Calculated properties

When adsorbed NH + adsorbed O → adsorbed OH + adsorbed N over Rh(100) is calculated with RPBE//rev-vdW-DF2 (remark: not checked against measurements), the reaction energy E_rxn, non-interacting separate adsorbates is 0.03 eV.